DFT results

We ran BEEF-vdW (VASP) on O2 on Ir(111) at -1.8% strain, with oxygen at 3/4 ML and found that its Ea for O2 dissociation is 1.3 eV, its dissociative adsorption energy of O2 is 0.569 eV and its initial work function before O2 adsorbs is 6.75 eV.

We ran HSE06 + SOC on Ga for Ge in plane 5 (site 3, with 1 Ge and 3 Si as neighbours) at a contact of amorphous Ti0.50(Si,Ge)0.50 on Si0.5Ge0.5, sample 13 and found that its ΔE_seg (bulk reference) is -0.267 eV and its electron Schottky barrier shift ΔφBn is 0.701 eV.

When a (10-11) grain boundary in Ru with C in hole 3 and C for its roomy atom is calculated with r²SCAN (our DFT code, on a learned potential's structure), the RA product is 1.010 fΩ m².

We ran PET-OMATPES (a learned potential) on a Σ5(310) grain boundary in cobalt with boron segregated to interstitial site 1 and found that its segregation energy per defect is -2.41 eV, its boundary energy γ is -0.532 J/m² and its excess volume is 0.314 angstrom.

When N hop via O–Si⁴⁺–O in a-SiO2 (model B, site 137, θ(Si–O–Si) = 164°, 131°) is calculated with PET-MAD (a learned potential), the reaction energy of the hop is -0.218 eV and the migration barrier is 1.96 eV.

We ran PET-MAD (a learned potential) on the Be hop along O–Ge_Si–O at Si(110)/SiO2 (model B, site 23, Ge at the Si⁴⁺ position, θ(Si–O–Si) = 139°, 128°) and found that its reaction energy of the hop is -0.714 eV and its migration barrier is 0.545 eV.

When Si hopping along O-Si⁴⁺-Ge(for O) at a Si(110)/SiO2 interface, model D (around 12: Si-O-Si 128° and 127°) is calculated with PET-MAD (a learned potential), the formation energy with respect to the atom in crystalline silicon is 3.29 eV and the reaction energy of the hop is -2.00 eV.

When the oxygen adlayer formed by exposing Ag(111) to 300 langmuirs of O2 at 600 K is calculated with kinetic Monte Carlo on PET-MAD (a learned potential), the atomic oxygen coverage Θ is 0.23 ML.

When chemisorbed oxygen on Rh/Ir(111) capped with one monolayer of Ir (+1% strain) is calculated with PET-MAD (a learned potential), the oxygen adsorption energy (θ = 1/4 ML) is -3.07 eV, the incremental adsorption energy of O from 1/4 to 1/2 ML coverage is -2.35 eV, the ΔE_ads(O, 1/2 → 1 ML) is -1.05 eV and the ν(O–surface) at 1/4 ML coverage is 497 1/cm.

We ran PET-MAD (a learned potential) on the Ru (10-14) GB with interstitial S (site 1, 2× supercell) and found that its segregation energy per defect is -1.94 eV, its boundary energy γ is 0.982 J/m² and its excess volume is 0.430 angstrom.

When B hopping along O-Si⁴⁺-O at a thick rough Si(001)/SiO2 interface, model C (around 34: Si-O-Si 150° and 149°) with charge +1 is calculated with HSE06 (VASP, on relaxed structures), the reaction energy of the hop is -2.13 eV and the migration barrier is 1.26 eV.

When Se substituting for Si in atomic layer 1 of the interface between amorphous Co0.50Si0.50 and Si (site 2, coordinated by 2 Co and 3 Si, sample 2) is calculated with PET-MAD (a learned potential, unrelaxed), the ΔE_seg (bulk reference) is -1.53 eV.

We ran a tunnelling model on HSE06 + SOC on B_Si at the a-Ti0.33Si0.67/Si contact (plane 3, site 1, 4 Si neighbours, sample 4) and found that its log10 of the specific contact resistivity in Ω·cm² is -9.37.

We ran kinetic Monte Carlo on r²SCAN (VASP) on the oxygen adlayer formed by exposing W(110) to 10 langmuirs of O2 at 300 K and found that its atomic oxygen coverage Θ is 0.25 ML.

When P substituting for Si in the film (site 1, 2 Ge and 2 Si neighbors) of the amorphous Ti0.50(Si,Ge)0.50/Si0.5Ge0.5 contact (sample 11) is calculated with a tunnelling model on r²SCAN (our DFT code, on VASP's structure), the log10 of the specific contact resistivity in Ω·cm² is -8.96.

When chemisorbed oxygen on Pd/Ru(0001) capped with one monolayer of Ru (+3% strain) is calculated with PET-MAD (a learned potential), the oxygen adsorption energy (θ = 1/4 ML) is -4.28 eV, the incremental adsorption energy of O from 1/4 to 1/2 ML coverage is -3.73 eV, the ΔE_ads(O, 1/2 → 1 ML) is -2.86 eV and the ν(O–surface) at 1/4 ML coverage is 487 1/cm.

When the Se_Si defect at film site 10 of Si/a-Ti0.50Si0.50 interface sample 21 (coordination environment: 7 Ti, 2 Si) is calculated with r²SCAN (VASP, relaxed), the ΔE_seg (bulk reference) is -1.42 eV, the electron Schottky barrier shift ΔφBn is 0.0244 eV and the dopant-induced volume change ΔV is 6.42 Å³.

We ran PET-MAD (a learned potential) on sulfur moving along the O–Si(IV)–NH path in the amorphous SiO2 network (NH replacing oxygen, model E, around 31, 120° and 120° Si–O–Si angles) and found that its reaction energy of the hop is -0.387 eV and its migration barrier is 1.38 eV.

We ran PET-MAD (a learned potential) on the Ir Σ11(113) grain boundary with Cl substituted at the tight site and found that its segregation energy per defect is -1.37 eV, its boundary energy γ is -1.33 J/m² and its excess volume is 1.49 angstrom.

We ran r2SCAN meta-GGA on a Σ13(510) grain boundary in molybdenum with oxygen segregated to interstitial site 1 and found that its segregation energy per defect is -2.24 eV, its boundary energy γ is 0.539 J/m², its excess volume is 0.315 angstrom and its RA product is 0.9113 fΩ m².

We ran PET-MAD (a learned potential) on Si diffusion across the Si²⁺-O-Si⁴⁺ bridge with its Si²⁺ replaced by C at the SiO2/Si(001) interface (model A, site 19, Si-O-Si bond angle 144°) and found that its formation energy with respect to the atom in crystalline silicon is 1.36 eV and its reaction energy of the hop is 2.07 eV.

When O* on strained Cu(111) (ε = +5%) is calculated with r²SCAN (VASP, four layers), the oxygen adsorption energy (θ = 1/4 ML) is -1.95 eV, the ΔΦ at 1/4 ML is 0.97 eV and the ν(O–surface) at 1/4 ML coverage is 415 1/cm.

When a Σ3(112) grain boundary in Mo with S in hole 1 is calculated with LDA (SIESTA, on a learned potential's structure, single-ζ), the RA product is 1.241 fΩ m².

We ran a tunnelling model on r²SCAN (VASP, relaxed) on the B_Si defect coordinated to 2 Ge and 2 Si at site 2 in plane 4 of Si0.5Ge0.5/a-Ti0.50(Si,Ge)0.50 junction sample 13 and found that its log10 of the specific contact resistivity in Ω·cm² is -9.33.

We ran HSE06 (VASP, on relaxed structures) on the Si²⁺–O–Si⁴⁺ migration pathway for S across bridge #15 (142° angle at O) at the model A Si(001)–SiO2 interface and found that its formation energy with respect to the atom in crystalline silicon is 1.14 eV and its migration barrier is 0.863 eV.

We ran LDA (SIESTA, unrelaxed, basis: double-ζ polarised) on the Cu Σ19(331) GB with P substituting for Cu at the open site in the 2× supercell and found that its RA product is 0.3606 fΩ m².

We ran PET-MAD (a learned potential) on a Σ3(111) grain boundary in W, second form, with S for its roomy atom and found that its segregation energy per defect is -2.03 eV and its excess volume is 0.866 angstrom.

When the C-doped Cu Σ3(111) GB (GB model 2, interstitial site 1, 6× supercell) is calculated with r²SCAN (our DFT code, on a learned potential's structure), the RA product is 0.4286 fΩ m².

We ran RPA (VASP) on oxygen adsorbed on Th(111) and found that its oxygen adsorption energy (θ = 1/4 ML) is -4.90 eV, its incremental adsorption energy of O from 1/4 to 1/2 ML coverage is -5.00 eV and its ΔE_ads(O, 1/2 → 1 ML) is -5.00 eV.

We ran PET-MAD (a learned potential) on hydrogen diffusion via O-Si⁴⁺-O around site 16 in thick SiO2/Si(001) interface model D (Si-O-Si bond angles of 131° and 139°) and found that its reaction energy of the hop is 0.571 eV and its migration barrier is 1.01 eV.

When a Σ11(113) grain boundary in Cu with O at interstitial site 1 (3-fold supercell) is calculated with LDA (CP2K, unrelaxed, minimal basis), the RA product is 0.3595 fΩ m².

We ran PET-MAD (a learned potential) on a (10-13) grain boundary in Ru, second form, with O in hole 1 and O in hole 3 and found that its segregation energy per defect is -1.79 eV, its boundary energy γ is -1.66 J/m² and its excess volume is 0.795 angstrom.